Calculated properties

crystal; symmetry; case; theory; remark; result; observed
AuFeF6; No. 148; under biaxial strain of +0.8% in the (10-10) plane; HSE06; -; "maximum atom-resolved spin moment 4.188 μ_B; strain energy 0.360 meV/atom; mean biaxial stress (tension positive) 0.508 GPa"; -
VNbCl6; No. 139; -; HSE06; not the ground state; maximum atom-resolved spin moment 2.591 μ_B; -
ErCsS2; No. 166; under biaxial strain of +2.4% in the (0001) plane; PBEsol; -; "maximum atom-resolved spin moment 2.767 μ_B; strain energy 7.722 meV/atom; mean biaxial stress (tension positive) 1.808 GPa"; -
VClBr3; No. 31; -; sX-LDA; -; maximum atom-resolved spin moment 1.349 μ_B; -
AgEuSF; No. 129; -; HSE12s; -; maximum atom-resolved spin moment 6.894 μ_B; -
RbOsF6; R-3; -; AM05; -; maximum atom-resolved spin moment 2.164 μ_B; -
VInSbF6; P3; +2% biaxial strain in the (0001) plane; r2SCAN; -; maximum atom-resolved spin moment 2.362 μ_B; -
ilmenite-type NiMnO3; -; (0001) in-plane biaxial strain of -3%, no out-of-plane cell relaxation; HSE06; -; "maximum atom-resolved spin moment 2.602 μ_B; strain energy 29.76 meV/atom; mean biaxial stress (tension positive) -18.09 GPa"; unstrained NiMnO3 (R-3): ordered moment = 2.2 μB (for Mn, neutron diffraction)
α-oxygen (O); -; -; rVV10+SOC; -; "maximum atom-resolved spin moment 0.809 μ_B; maximum on-site orbital magnetic moment (absolute value) 0.001 μ_B"; -
MoMgF6; No. 148; -; r2SCAN; doubtful: it relaxed to a cell whose proportions differ from the given one's by over 8%; maximum atom-resolved spin moment 1.287 μ_B; -
barium iron tantalate; No. 225; -; LDA; not the ground state; maximum atom-resolved spin moment 3.873 μ_B; -
BiCuMgK3O6; No. 5; -; r2SCAN; -; maximum atom-resolved spin moment 0.669 μ_B; -